Relaxed structures from a DFT study of interstitial H near the interface of Si3N4 on GaN(1-100)

They can include metastable forms and reference structures, such as a clean host or a free molecule. Learned potentials proposed many of the starting structures, and made any amorphous part.

A periodic cell (Ga80H19N150Si50, net moment 1 μB), relaxed in r2SCAN:
299
Lattice="12.7344 0 0 0 10.3688 0 -0.7444 -0.0573 24.4299" pbc="T T T"
H 7.735 9.935 0.009
Ga 10.952 2.438 0.533
Ga 4.717 2.462 0.504
Ga 7.805 2.601 0.468
N 4.549 4.483 0.556
N 1.491 9.578 0.586
Ga 1.454 2.527 0.677
N 1.285 4.564 0.687
N 7.68 4.622 0.694
N 10.859 9.691 0.688
N 10.815 4.459 0.755
N 4.754 9.698 0.849
Ga 1.298 7.668 0.9
Ga 10.843 7.727 0.935
Ga 4.531 7.762 0.928
Ga 7.716 7.73 0.976
N 7.782 9.665 0.991
N 9.351 1.952 1.542
Ga 12.563 10.325 1.522
N 3.104 1.938 1.586
N 12.547 1.909 1.565
N 6.274 1.998 1.606
Ga 2.932 5.136 1.608
Ga 6.114 5.145 1.718
Ga 12.436 5.138 1.703
Ga 3.046 10.353 1.658
Ga 9.375 0.017 1.751
Ga 6.242 0.063 1.832
Ga 9.275 5.141 1.754
N 2.917 7.084 1.769
N 6.089 7.08 1.821
N 12.433 7.1 1.829
N 9.285 7.081 1.874
Ga 12.526 2.535 3.448
N 12.541 9.71 3.412
Ga 3.024 2.557 3.457
Ga 6.192 2.576 3.485
Ga 9.347 2.555 3.457
N 2.968 4.508 3.45
N 6.13 4.515 3.523
N 12.493 4.488 3.513
N 2.989 9.698 3.475
N 9.304 4.495 3.552
Ga 2.939 7.736 3.587
Ga 6.126 7.751 3.626
Ga 12.488 7.754 3.616
N 6.173 9.711 3.6
N 9.366 9.713 3.557
Ga 9.317 7.753 3.653
N 1.405 1.927 4.372
N 4.595 1.932 4.415
N 7.771 1.931 4.423
N 10.942 1.922 4.398
Ga 1.369 5.136 4.419
Ga 4.533 5.155 4.445
Ga 1.383 10.345 4.388
Ga 10.975 10.343 4.428
Ga 10.912 5.138 4.468
Ga 7.721 5.155 4.479
N 1.355 7.093 4.484
N 4.527 7.106 4.499
N 7.713 7.104 4.523
N 10.91 7.094 4.525
Ga 4.558 10.351 4.458
Ga 7.775 10.353 4.485
Ga 1.39 2.554 6.244
N 1.38 9.696 6.23
Ga 10.94 2.549 6.267
Ga 4.575 2.569 6.272
Ga 7.756 2.564 6.283
N 1.382 4.506 6.262
N 4.554 4.518 6.279
N 7.725 4.511 6.301
N 10.914 4.499 6.299
Ga 1.365 7.738 6.309
Ga 7.724 7.747 6.345
Ga 10.912 7.735 6.342
Ga 4.544 7.751 6.327
N 4.549 9.705 6.278
N 7.758 9.699 6.292
N 10.959 9.692 6.264
Ga 6.154 -0.015 7.172
N -0.193 1.912 7.192
N 2.978 1.929 7.191
N 6.161 1.938 7.215
N 9.351 1.918 7.202
Ga -0.213 5.13 7.201
Ga 9.316 5.138 7.23
Ga 2.966 5.151 7.211
Ga 6.139 5.157 7.229
N 2.952 7.104 7.224
N 6.13 7.11 7.247
N 9.311 7.091 7.244
N 12.512 7.085 7.221
Ga -0.189 10.328 7.192
Ga 2.953 10.345 7.183
Ga 9.361 10.334 7.178
Ga 2.985 2.58 9.037
N -0.209 4.481 9.037
Ga -0.242 7.721 9.042
Ga 2.953 7.753 9.046
N -0.179 9.675 9.029
N 2.962 9.707 9.016
N 6.154 9.721 8.982
N 9.348 9.675 8.988
Ga -0.189 2.53 9.051
Ga 9.348 2.549 9.054
Ga 6.165 2.589 9.07
N 2.986 4.528 9.058
N 6.146 4.532 9.067
N 9.294 4.496 9.069
Ga 9.287 7.723 9.075
Ga 6.135 7.767 9.076
Ga 4.568 0.032 9.871
Ga 7.759 -0.02 9.874
Ga 10.912 5.091 9.947
N 10.891 7.042 9.939
N 1.353 7.087 9.945
Ga 10.938 10.285 9.91
N 1.421 1.904 9.996
N 7.764 1.942 10.003
N 10.951 1.87 9.973
N 4.557 1.989 10.015
Ga 1.379 5.129 9.961
Ga 4.577 5.173 10.017
Ga 7.71 5.153 10.043
N 4.535 7.124 9.983
N 7.696 7.103 10.04
Ga 1.398 10.32 9.994
N 7.759 9.683 11.644
N 4.615 9.779 11.646
Ga 1.295 7.734 11.742
N 10.948 9.583 11.695
Ga 1.461 2.523 11.833
Ga 10.975 2.454 11.822
N 10.899 4.397 11.754
N 1.407 4.467 11.788
Ga 10.831 7.642 11.755
Ga 4.488 7.821 11.776
Ga 7.8 2.598 11.858
Ga 4.567 2.674 11.87
N 4.609 4.622 11.89
N 7.657 4.55 11.909
Ga 7.649 7.76 11.891
N 1.433 9.689 11.86
Ga 6.226 0.055 12.54
N -0.304 6.96 12.631
Ga 9.36 10.145 12.621
N 6.175 1.974 12.653
Ga -0.236 4.96 12.698
N 2.853 7.105 12.705
Ga -0.229 10.243 12.748
N 9.384 1.733 12.795
N -0.094 1.846 12.75
Ga 9.333 4.961 12.782
Ga 2.942 5.17 12.762
N 9.269 6.944 12.771
Ga 3.137 10.337 12.764
N 5.998 7.376 12.941
N 3.037 1.929 12.985
Ga 6.122 5.303 13.039
H 6.168 2.15 13.66
H 11.973 9.895 14.142
Si 2.667 7.991 14.222
N 3.838 9.176 14.155
N 8.967 9.209 14.219
N -0.317 4.036 14.34
Si -0.302 7.421 14.293
Si 5.453 8.564 14.349
N 9.291 3.885 14.371
N 3.162 4.352 14.421
Si 9.28 7.551 14.441
N 6.367 9.982 14.373
Si 9.58 2.195 14.507
Si -0.109 2.376 14.45
Si 2.913 2.663 14.642
N 1.052 8.451 14.618
N 6.021 5.004 15.002
N 10.882 7.518 14.966
N 11.165 1.78 15.134
Si 7.87 10.05 15.185
N 1.402 2.142 15.392
N 0.283 6.281 15.412
H 11.167 0.852 15.541
Si 4.474 4.43 15.522
N 8.425 6.333 15.502
N 8.575 1.24 15.631
N 2.873 7.143 15.68
N 4.273 2.659 15.812
Si 9.171 4.69 15.848
Si -0.368 4.819 15.831
N 5.578 7.584 15.752
Si 6.764 6.318 16.032
H 10.937 7.292 15.952
Si 1.27 7.434 16.082
H 7.323 3.521 16.438
N 10.772 4.852 16.505
N 7.677 9.062 16.554
Si 4.194 7.123 16.669
H 6.7 8.817 16.69
N 2.226 0.101 16.894
N 8.239 3.573 16.886
N 4.257 5.383 16.988
Si 1.612 1.744 17.122
H 1.594 4.828 17.075
N 0.648 4.483 17.205
Si 8.642 1.895 17.292
Si 4.421 2.243 17.47
N 0.786 8.006 17.563
H 9.896 9.783 17.579
Si 1.031 9.706 17.836
N 6.604 6.276 17.911
Si 8.522 9.482 17.95
N 12.037 9.94 17.922
N 4.779 0.605 18.035
N 2.843 2.496 18.144
Si 10.846 5.352 18.106
N 3.842 8.111 18.06
Si 3.423 9.85 18.098
Si 5.364 5.108 18.247
N 7.734 0.683 18.317
N 0.227 1.981 18.257
N 10.096 2.118 18.275
N 5.594 3.306 18.261
N 10.881 7.045 18.282
Si 12.063 8.211 18.443
Si 11.488 1.035 18.694
Si 0.346 3.68 18.679
H 2.299 6.202 18.838
Si 6.205 0.299 19.036
N 9.325 5.14 18.97
N 8.455 8.096 18.972
N 11.574 4.234 19.217
N 2.071 9.822 19.236
Si 6.854 7.532 19.283
Si 9.961 3.529 19.397
Si 9.527 6.85 19.383
Si 3.399 7.013 19.356
N 6.034 9.029 19.43
N 4.726 5.875 19.697
Si 2.755 2.846 19.858
Si 5.772 2.813 19.929
N 1.548 4.11 19.876
H 7.484 4.387 19.884
N -0.18 8.349 20.061
H 5.323 8.952 20.152
N 11.037 0.43 20.353
N 6.003 1.217 20.512
N 4.281 3.317 20.545
Si 1.435 8.885 20.493
N 6.943 3.885 20.594
N 2.797 7.822 20.791
N 9.46 2.851 20.924
H 12.066 3.366 20.921
N 9.967 6.886 21.004
N 6.861 7.236 21.011
N 2.176 1.787 21.067
Si 4.753 4.861 21.11
H 10.664 6.164 21.205
Si 11.863 9.485 21.171
H 7.126 6.301 21.29
Si 1.653 4.866 21.404
Si 10.617 1.699 21.533
N -0.622 2.509 21.457
H 2.959 1.433 21.613
N 0.699 9.714 21.822
Si 8.043 3.277 21.866
N 3.27 5.325 21.859
H 2.902 9.723 21.997
Si 0.927 2.28 22.143
N 1.017 6.293 22.207
Si 5.961 1.071 22.3
Si 2.62 6.983 22.279
Si 9.792 7.821 22.391
Si 6.949 8.293 22.446
H 11.509 3.838 22.47
N 10.99 9.045 22.543
N 8.529 9.03 22.641
N 1.222 3.863 22.67
N 5.519 4.897 22.692
N 5.796 9.652 22.68
N 8.424 4.655 22.839
N 7.185 2.146 22.897
N 11.415 4.781 22.858
N 2.823 9.528 22.988
N 10.159 1.318 23.174
N 4.549 1.372 23.341
Si 0.289 5.141 23.414
Si 9.849 10.022 23.387
Si 1.204 10.113 23.387
Si 4.046 5.297 23.493
Si 6.968 5.359 23.529
N 0.891 1.388 23.564
Si 9.933 5.153 23.59
Si 4.316 10.059 23.601
N 9.912 6.816 23.733
N 3.585 6.931 23.677
N 6.861 7.057 23.651
H 0.1 6.755 24.059

A periodic cell (Ga80H19N150Si50, charge -1), relaxed in r2SCAN:
299
Lattice="12.7344 0 0 0 10.3688 0 -0.7444 -0.0573 24.4299" pbc="T T T"
H 7.631 9.902 0.007
Ga 7.709 2.552 0.382
Ga 4.653 2.412 0.528
Ga 10.904 2.435 0.521
N 4.542 4.456 0.563
N 1.399 9.602 0.64
Ga 1.439 2.52 0.671
N 1.276 4.568 0.705
N 7.677 4.588 0.719
N 10.823 9.684 0.689
N 10.815 4.452 0.761
Ga 1.26 7.681 0.915
Ga 4.537 7.716 0.94
Ga 10.813 7.718 0.927
N 4.706 9.645 0.924
Ga 7.692 7.707 0.97
N 7.739 9.643 0.995
N 9.3 1.943 1.526
Ga 12.514 10.332 1.52
N 3.048 1.918 1.641
N 12.509 1.916 1.563
N 6.242 1.986 1.644
Ga 2.937 5.122 1.586
Ga 9.328 0.009 1.725
Ga 6.094 5.107 1.7
Ga 9.257 5.119 1.743
Ga 12.425 5.137 1.696
Ga 3.011 10.324 1.661
Ga 6.197 0.053 1.816
N 2.889 7.07 1.768
N 6.09 7.042 1.854
N 9.267 7.064 1.883
N 12.395 7.095 1.852
Ga 9.315 2.548 3.427
Ga 12.501 2.537 3.435
N 12.51 9.715 3.43
Ga 3.001 2.554 3.468
Ga 6.176 2.569 3.484
N 2.956 4.508 3.459
N 6.117 4.507 3.537
N 12.479 4.489 3.522
N 2.958 9.691 3.501
N 9.293 4.488 3.558
Ga 2.923 7.73 3.575
Ga 6.116 7.746 3.625
Ga 9.299 7.749 3.645
Ga 12.463 7.757 3.62
N 6.155 9.705 3.616
N 9.342 9.711 3.554
N 1.375 1.929 4.386
N 4.575 1.927 4.432
N 7.758 1.928 4.435
N 10.916 1.925 4.393
Ga 1.358 5.138 4.408
Ga 4.523 5.153 4.439
Ga 1.358 10.345 4.388
Ga 10.946 10.346 4.42
Ga 10.897 5.139 4.461
Ga 7.707 5.152 4.469
N 1.336 7.095 4.49
N 4.509 7.104 4.506
N 7.703 7.102 4.538
N 10.889 7.094 4.539
Ga 4.539 10.345 4.452
Ga 7.754 10.35 4.477
Ga 1.376 2.561 6.24
N 1.367 9.701 6.238
Ga 4.565 2.571 6.27
Ga 7.748 2.567 6.277
Ga 10.925 2.554 6.253
N 1.375 4.513 6.263
N 4.546 4.522 6.285
N 7.719 4.515 6.304
N 10.907 4.503 6.301
Ga 1.356 7.742 6.306
Ga 7.716 7.75 6.345
Ga 10.9 7.74 6.344
Ga 4.533 7.754 6.323
N 4.537 9.708 6.284
N 7.75 9.702 6.296
N 10.946 9.698 6.266
Ga 6.144 -0.012 7.166
N -0.207 1.919 7.189
N 2.965 1.936 7.193
N 6.152 1.942 7.217
N 9.344 1.923 7.203
Ga -0.22 5.137 7.195
Ga 9.309 5.143 7.229
Ga 2.959 5.157 7.209
Ga 6.133 5.162 7.226
N 2.942 7.11 7.229
N 12.503 7.092 7.224
Ga -0.2 10.335 7.187
Ga 2.942 10.35 7.181
Ga 9.351 10.339 7.174
N 6.12 7.115 7.251
N 9.302 7.095 7.252
Ga -0.189 2.539 9.045
Ga 2.983 2.589 9.035
N -0.205 4.489 9.033
Ga -0.241 7.728 9.044
Ga 2.952 7.76 9.048
N -0.178 9.684 9.024
N 2.959 9.715 9.015
N 6.151 9.728 8.978
N 9.348 9.682 8.985
Ga 6.164 2.597 9.068
Ga 9.349 2.556 9.051
N 2.986 4.536 9.057
N 6.146 4.54 9.067
N 9.297 4.503 9.07
Ga 9.287 7.729 9.079
Ga 6.132 7.773 9.077
Ga 4.568 0.039 9.869
Ga 7.757 -0.013 9.867
Ga 10.917 5.098 9.947
N 10.894 7.05 9.938
N 1.352 7.097 9.95
Ga 10.941 10.293 9.903
N 1.42 1.913 9.992
N 7.763 1.949 9.995
N 10.954 1.878 9.965
N 4.556 1.998 10.011
Ga 1.381 5.138 9.964
Ga 4.578 5.181 10.019
Ga 7.712 5.16 10.045
N 4.534 7.133 9.985
N 7.695 7.11 10.039
Ga 1.398 10.328 9.994
N 7.764 9.69 11.632
N 4.621 9.787 11.639
N 10.918 4.403 11.749
N 10.962 9.587 11.679
Ga 1.471 2.532 11.834
Ga 10.994 2.463 11.817
N 1.416 4.477 11.785
Ga 10.842 7.646 11.76
Ga 1.304 7.741 11.754
Ga 4.494 7.829 11.784
Ga 7.809 2.603 11.855
Ga 4.574 2.683 11.874
N 4.617 4.629 11.886
N 7.667 4.553 11.905
Ga 7.66 7.766 11.897
N 1.44 9.698 11.855
Ga 6.233 0.057 12.538
N 6.185 1.978 12.647
N -0.294 6.967 12.636
Ga 9.373 10.151 12.599
N -0.08 1.854 12.749
Ga -0.224 4.967 12.712
N 2.862 7.114 12.71
Ga 3.146 -0.021 12.764
N 9.403 1.739 12.765
Ga 9.345 4.962 12.78
Ga 2.95 5.179 12.77
N 9.283 6.939 12.761
Ga -0.221 10.251 12.75
N 6.01 7.38 12.933
N 3.046 1.94 12.977
Ga 6.13 5.31 13.053
H 6.177 2.153 13.654
N 3.851 9.188 14.141
H 11.96 9.889 14.129
Si 2.679 8.003 14.236
N 8.984 9.197 14.174
Si -0.286 7.428 14.305
N 9.329 3.885 14.355
N -0.279 4.047 14.351
N 3.172 4.362 14.42
Si 9.29 7.542 14.441
Si 5.461 8.57 14.361
N 6.384 9.983 14.363
Si 9.608 2.193 14.482
Si -0.079 2.386 14.461
N 1.063 8.466 14.615
Si 2.926 2.674 14.653
N 6.03 5.015 14.996
N 10.893 7.518 14.97
N 11.189 1.783 15.115
Si 7.902 10.038 15.155
N 1.422 2.141 15.398
N 0.309 6.293 15.418
H 11.191 0.868 15.55
Si 4.485 4.441 15.53
N 8.441 6.315 15.484
N 8.616 1.226 15.578
N 2.891 7.179 15.698
N 5.575 7.588 15.75
N 4.287 2.667 15.8
Si 9.204 4.68 15.846
Si -0.332 4.827 15.854
Si 6.779 6.333 16.043
H 10.947 7.276 15.953
Si 1.287 7.455 16.099
H 7.347 3.52 16.483
N 10.802 4.854 16.506
N 7.731 8.981 16.48
Si 4.205 7.136 16.708
H 6.744 8.835 16.678
N 2.264 0.107 16.912
N 8.292 3.547 16.866
N 4.265 5.394 16.985
H 1.606 4.877 17.129
Si 1.648 1.751 17.152
N 0.665 4.51 17.242
Si 8.709 1.868 17.253
Si 4.452 2.254 17.468
H 9.975 9.676 17.472
N 0.818 8.018 17.579
N 6.614 6.288 17.901
Si 8.598 9.42 17.867
Si 1.074 9.717 17.867
N 12.077 9.949 17.945
N 4.831 0.619 18.025
N 2.878 2.518 18.145
Si 10.887 5.338 18.121
N 3.872 8.103 18.109
Si 3.475 9.857 18.132
N 7.823 0.617 18.161
N 5.66 3.334 18.18
Si 5.376 5.115 18.25
N 0.263 2.002 18.272
N 10.138 2.115 18.257
N 10.931 7.034 18.301
Si 12.105 8.213 18.477
Si 11.528 1.048 18.71
Si 0.398 3.702 18.737
H 2.326 6.228 18.872
N 8.493 8.079 18.942
Si 6.325 0.322 18.969
N 9.35 5.134 18.955
N 11.593 4.219 19.241
Si 6.882 7.554 19.287
N 2.113 9.847 19.255
Si 9.964 3.517 19.401
Si 9.556 6.835 19.382
Si 3.433 6.99 19.445
N 6.098 9.062 19.386
N 4.745 5.813 19.722
Si 5.912 2.798 19.828
Si 2.804 2.862 19.882
N 1.607 4.16 19.915
H 7.5 4.534 19.959
N -0.132 8.362 20.087
H 5.366 9.029 20.093
N 11.043 0.446 20.355
N 6.417 1.29 20.368
N 4.399 3.177 20.482
Si 1.501 8.928 20.536
N 6.918 3.983 20.593
N 2.83 7.823 20.845
N 9.412 2.832 20.907
N 2.112 1.821 21.026
H 12.051 3.36 20.965
N 9.974 6.878 21.007
N 6.87 7.251 21.004
Si 4.838 4.724 21.124
H 10.677 6.165 21.224
Si 11.873 9.5 21.174
H 4.422 0.581 21.258
H 6.91 6.286 21.291
H 2.777 1.133 21.371
Si 10.582 1.708 21.54
N 12.071 2.523 21.538
Si 1.769 4.95 21.477
N 0.695 9.776 21.82
Si 7.953 3.213 21.863
N 3.374 5.083 21.885
Si 5.63 0.997 22.121
Si 0.929 2.306 22.155
N 1.181 6.366 22.367
Si 9.765 7.819 22.386
H 11.544 3.892 22.479
Si 2.605 7.47 22.54
Si 6.9 8.282 22.471
N 10.966 9.053 22.532
N 8.5 9.021 22.642
N 1.175 3.903 22.663
N 5.581 4.838 22.721
N 6.969 2.106 22.839
N 5.718 9.564 22.755
N 8.432 4.566 22.873
N 11.432 4.838 22.865
N 10.1 1.319 23.183
N 2.664 9.167 23.169
Si 0.315 5.186 23.425
Si 4.062 5.251 23.438
Si 9.804 10.015 23.376
Si 1.196 10.075 23.405
N 4.38 1.256 23.487
Si 6.99 5.32 23.546
N 0.962 1.379 23.574
Si 9.929 5.14 23.581
Si 4.172 9.927 23.602
N 9.878 6.807 23.731
N 3.719 6.881 23.688
N 6.893 7.018 23.658
H 0.006 6.811 24.085

A periodic cell (Ga80H19N150Si50, charge -1), relaxed in r2SCAN:
299
Lattice="12.7344 0 0 0 10.3688 0 -0.7444 -0.0573 24.4299" pbc="T T T"
Ga 4.702 2.401 0.446
Ga 10.935 2.443 0.531
Ga 7.778 2.597 0.452
N 4.559 4.448 0.54
Ga 1.464 2.508 0.664
N 1.282 4.56 0.709
N 7.686 4.616 0.701
N 1.339 9.612 0.678
N 10.827 9.689 0.702
N 10.818 4.46 0.764
Ga 4.522 7.814 0.839
N 4.697 9.736 0.755
Ga 1.265 7.687 0.909
Ga 10.827 7.725 0.939
Ga 7.687 7.721 0.956
N 7.75 9.653 0.971
N 9.335 1.954 1.546
N 3.09 1.931 1.6
N 12.527 1.928 1.57
N 6.264 1.998 1.595
Ga 2.956 5.141 1.564
Ga 3.038 10.331 1.6
Ga 12.502 10.342 1.554
Ga 9.324 0.014 1.722
Ga 6.167 0.05 1.721
Ga 6.087 5.144 1.677
Ga 9.264 5.143 1.742
Ga 12.435 5.143 1.702
N 2.91 7.088 1.735
N 6.067 7.08 1.81
N 9.266 7.08 1.874
N 12.4 7.094 1.862
Ga 12.511 2.547 3.439
Ga 3.017 2.563 3.433
Ga 6.177 2.575 3.446
Ga 9.329 2.559 3.44
N 2.962 4.518 3.44
N 12.502 9.721 3.449
N 6.12 4.519 3.509
N 12.482 4.496 3.526
Ga 2.934 7.741 3.542
N 2.964 9.704 3.463
N 9.34 9.721 3.549
N 9.295 4.5 3.554
Ga 6.107 7.763 3.587
Ga 9.296 7.76 3.64
Ga 12.467 7.763 3.623
N 6.146 9.723 3.557
Ga 7.736 -0.011 4.446
N 1.393 1.937 4.37
N 4.584 1.938 4.41
N 7.754 1.938 4.416
N 10.924 1.933 4.399
Ga 1.368 5.147 4.398
Ga 4.527 5.162 4.421
Ga 1.371 10.351 4.371
Ga 4.541 10.354 4.419
Ga 10.941 10.353 4.427
Ga 10.899 5.149 4.461
Ga 7.702 5.163 4.455
N 1.349 7.104 4.479
N 4.513 7.114 4.489
N 7.692 7.114 4.518
N 10.886 7.103 4.537
Ga 1.381 2.564 6.228
N 1.368 9.708 6.228
Ga 4.566 2.576 6.251
Ga 7.742 2.573 6.263
Ga 10.926 2.56 6.256
N 1.375 4.517 6.255
N 4.545 4.528 6.27
N 7.715 4.521 6.292
N 10.904 4.51 6.301
Ga 1.359 7.748 6.294
Ga 10.896 7.745 6.342
Ga 4.532 7.76 6.304
Ga 7.708 7.757 6.328
N 4.537 9.716 6.261
N 7.74 9.711 6.274
N 10.939 9.703 6.271
Ga 2.945 -0.015 7.168
Ga 6.139 -0.008 7.154
N -0.203 1.924 7.186
N 2.968 1.94 7.184
N 6.149 1.947 7.209
N 9.337 1.929 7.197
Ga -0.219 5.141 7.19
Ga 9.303 5.148 7.222
Ga 2.96 5.161 7.199
Ga 6.129 5.167 7.216
N 2.944 7.114 7.221
N 6.117 7.121 7.242
N 9.293 7.101 7.245
N 12.504 7.097 7.217
Ga -0.201 10.338 7.182
Ga 9.339 10.343 7.167
Ga -0.195 2.539 9.043
Ga 2.979 2.588 9.027
Ga 9.34 2.557 9.047
N -0.212 4.491 9.031
Ga -0.246 7.73 9.038
Ga 2.949 7.761 9.04
N -0.186 9.686 9.023
N 2.956 9.717 9.006
N 6.146 9.731 8.971
N 9.337 9.685 8.982
Ga 6.158 2.598 9.06
N 2.981 4.537 9.05
N 6.141 4.541 9.06
N 9.289 4.505 9.065
Ga 9.278 7.731 9.073
Ga 6.127 7.775 9.068
Ga 4.562 0.038 9.866
Ga 7.75 -0.013 9.87
Ga 10.908 5.098 9.945
N 1.348 7.097 9.944
N 10.886 7.051 9.935
Ga 10.93 10.293 9.903
N 1.415 1.913 9.988
N 10.945 1.879 9.966
N 4.551 1.997 10.006
N 7.756 1.95 9.997
Ga 1.376 5.137 9.959
Ga 4.572 5.181 10.013
Ga 7.705 5.16 10.04
N 4.529 7.133 9.981
N 7.688 7.111 10.037
Ga 1.393 10.327 9.988
N 7.756 9.689 11.638
N 4.614 9.784 11.639
Ga 1.297 7.737 11.749
N 10.946 9.589 11.685
Ga 1.46 2.527 11.832
Ga 10.976 2.46 11.822
N 10.902 4.403 11.751
N 1.407 4.473 11.784
Ga 10.832 7.646 11.758
Ga 4.487 7.826 11.781
Ga 7.798 2.601 11.858
Ga 4.565 2.678 11.868
N 4.608 4.625 11.882
N 7.659 4.553 11.905
Ga 7.649 7.764 11.894
N 1.431 9.695 11.851
Ga 6.223 0.053 12.544
N 6.173 1.975 12.649
N -0.303 6.964 12.632
Ga 9.359 10.149 12.619
N -0.095 1.852 12.747
Ga -0.235 4.963 12.71
N 2.855 7.107 12.707
Ga -0.23 10.248 12.746
Ga 3.137 -0.03 12.763
N 9.384 1.739 12.787
Ga 9.333 4.963 12.787
Ga 2.943 5.172 12.768
N 9.271 6.946 12.766
N 6.001 7.376 12.935
N 3.036 1.932 12.974
Ga 6.121 5.306 13.047
H 6.162 2.154 13.655
N 3.842 9.177 14.143
H 11.968 9.89 14.133
Si 2.673 7.99 14.234
N 8.967 9.206 14.208
N -0.303 4.04 14.349
Si -0.293 7.421 14.301
N 9.305 3.888 14.369
N 3.169 4.35 14.419
Si 9.282 7.548 14.446
Si 5.453 8.563 14.365
N 6.371 9.979 14.372
Si 9.584 2.196 14.508
Si -0.098 2.379 14.459
N 1.059 8.454 14.616
Si 2.917 2.662 14.65
N 6.024 5.005 14.993
N 10.887 7.517 14.965
N 11.171 1.778 15.122
Si 7.878 10.049 15.186
N 1.408 2.135 15.392
N 0.298 6.283 15.414
Si 4.481 4.424 15.529
N 8.429 6.329 15.495
H 11.173 0.865 15.561
N 8.585 1.238 15.623
N 2.884 7.155 15.694
N 4.282 2.651 15.801
N 5.572 7.58 15.758
Si 9.188 4.688 15.857
Si -0.349 4.821 15.852
Si 6.766 6.319 16.043
H 10.942 7.301 15.955
Si 1.28 7.44 16.097
H 7.331 3.529 16.476
N 10.787 4.855 16.512
N 7.691 9.046 16.543
Si 4.196 7.116 16.708
H 6.711 8.831 16.702
N 2.244 0.097 16.902
N 8.265 3.566 16.884
N 4.267 5.37 16.99
Si 1.629 1.742 17.142
H 1.599 4.857 17.112
N 0.656 4.499 17.232
Si 8.661 1.887 17.3
Si 4.439 2.236 17.471
H 9.918 9.761 17.549
N 0.804 8.007 17.574
N 6.613 6.261 17.9
Si 8.547 9.465 17.941
Si 1.056 9.707 17.86
N 12.06 9.939 17.943
N 4.803 0.598 18.036
N 2.86 2.512 18.132
Si 10.872 5.344 18.125
N 3.852 8.089 18.101
Si 3.45 9.836 18.119
N 5.647 3.291 18.217
N 7.758 0.664 18.295
N 0.242 1.995 18.262
N 10.114 2.119 18.273
Si 5.375 5.089 18.259
N 10.915 7.038 18.298
Si 12.097 8.206 18.482
Si 11.508 1.039 18.708
Si 0.383 3.694 18.727
H 2.338 6.192 18.858
Si 6.234 0.28 19.046
N 9.344 5.137 18.979
N 8.478 8.079 18.956
N 11.59 4.225 19.236
N 2.103 9.83 19.243
Si 6.874 7.514 19.286
Si 9.978 3.522 19.415
Si 9.552 6.845 19.397
Si 3.415 6.987 19.444
N 6.056 9.009 19.415
N 4.759 5.838 19.722
Si 5.838 2.768 19.892
Si 2.776 2.864 19.863
N 1.581 4.149 19.915
H 7.53 4.382 19.891
N -0.13 8.357 20.089
H 5.37 8.952 20.167
N 11.026 0.43 20.35
N 6.089 1.189 20.512
N 4.343 3.243 20.465
Si 1.506 8.925 20.54
N 6.983 3.853 20.575
N 9.467 2.835 20.932
N 2.789 7.783 20.854
N 2.127 1.797 20.996
H -0.639 3.338 20.974
N 10.028 6.896 21.006
N 6.917 7.218 21.001
Si 4.779 4.763 21.117
H 10.743 6.188 21.198
Si 11.892 9.509 21.165
H 2.743 1.037 21.281
H 6.983 6.256 21.293
Si 10.619 1.693 21.549
N -0.623 2.486 21.519
Si 1.742 4.909 21.485
H 3.734 10.098 21.677
N 0.714 9.829 21.788
Si 8.04 3.248 21.878
N 3.341 5.102 21.895
Si 0.96 2.249 22.152
Si 5.933 1.02 22.327
N 1.129 6.31 22.364
Si 9.836 7.822 22.395
Si 6.974 8.285 22.443
H 11.532 3.842 22.484
Si 2.547 7.389 22.552
N 8.569 9.018 22.625
N 11.034 9.058 22.56
N 1.193 3.846 22.678
N 5.594 4.827 22.681
N 5.846 9.613 22.703
N 7.166 2.121 22.914
N 8.454 4.62 22.852
N 11.435 4.789 22.868
N 10.153 1.314 23.195
Si 4.047 9.957 23.188
N 4.486 1.311 23.319
N 2.494 8.977 23.321
Si 0.313 5.128 23.434
Si 4.078 5.24 23.432
Si 1.114 10.009 23.432
Si 9.854 10.013 23.392
Si 6.995 5.34 23.521
N 0.991 1.334 23.58
Si 9.95 5.15 23.587
N 3.753 6.862 23.649
N 6.917 7.034 23.64
N 9.935 6.813 23.737
H 0.019 6.806 24.09
H 6.898 9.831 24.406
